DFT results

Q: What does DFT-PBEsol give for tetragonal Nb5Se4 [I4/m] (strained +0.75% in shear between [001] and [100])?
A: The N(E) within ~0.2 eV of EF is 0.543 states/eV per atom, the elastic strain energy is 0.254 meV per atom and the shear stress σs is 0.586 GPa.

Q: What does DFT-r2SCAN give for orthorhombic MgLu3Rh3Zn2 [Amm2] (in the MgY3Rh3Zn2 lattice)?
A: The N(E) within ~0.2 eV of EF is 0.475 states/eV per atom.

Q: What does DFT (LDA) give for HfZr4C4N [I4/mmm]?
A: The N(E) within ~0.2 eV of EF is 0.165 states/eV per atom.

Q: What does DFT (LDA) give for orthorhombic CaAuO2 [Cmmm] (in the SrAuO2 lattice)?
A: The N(E) within ~0.2 eV of EF is 0.061 states/eV per atom.

Task: estimate the DFT-HSE06 result for orthorhombic Zr2MgN [Cmcm].
Answer: N(E) within ~0.2 eV of EF 0.383 states/eV per atom

Task: estimate the DFT-HSE06 result for Nb2V2B3 [C2/m].
Answer: N(E) within ~0.2 eV of EF 0.284 states/eV per atom, G_VRH 142.2 GPa, Young's modulus (Voigt–Reuss–Hill average) 346.9 GPa, Hill-averaged Poisson ratio 0.220, longitudinal wave speed cL in a polycrystal 7.934 km/s and speed of sound (shear waves, polycrystal) 4.754 km/s

Task: estimate the HSEsol result for WTa5Al2 [P-4m2].
Answer: N(E) within ~0.2 eV of EF 1.097 states/eV per atom

Task: estimate the r²SCAN+D3(BJ)-ATM result for Cu4Si [I4/m] (+1% uniaxial strain along [110]).
Answer: N(E) within ~0.2 eV of EF 0.243 states/eV per atom, elastic strain energy 0.537 meV per atom and σ_uniaxial (tensile > 0) 1.458 GPa

Task: estimate the vdW-DF-cx result for rhombohedral MgTi2C [R-3m].
Answer: N(E) within ~0.2 eV of EF 0.564 states/eV per atom and average Fermi velocity 2.592 10⁵ m/s

Task: estimate the DFT-HSE06 result for cubic Rh7Ag [Fm-3m] (-1.2% (001) biaxial strain).
Answer: N(E) within ~0.2 eV of EF 0.879 states/eV per atom, elastic strain energy 4.390 meV per atom and average in-plane normal stress (+ tensile, − compressive) -4.496 GPa

Q: What does DFT-HSE06 give for tetragonal Ta2NbGe2 [P4/mbm]?
A: The N(E) within ~0.2 eV of EF is 0.489 states/eV per atom.

Task: estimate the r²SCAN-L result for Ti2SnP [P63/mmc].
Answer: N(E) within ~0.2 eV of EF 0.855 states/eV per atom